First-principles data

formula  system  theory  remark  H binding energy (positive if bound) relative to interstitial H 4.8 Å into Al0.25Ga0.75N, Fermi level at the Al0.25Ga0.75N VBM [eV]
a Ga dangling bond (backed by three N) with added H near the interface of SiO2 on the polar faces of Al0.25Ga0.75N  0.6 Å into the Al0.25Ga0.75N from interface 1, the metal face, (0001), of Al0.25Ga0.75N against SiO2  DFT-r2SCAN  one site in one model; a lower structure may be missing; a form with H as a separate proton is probably lower; not checked against measurements  -1.80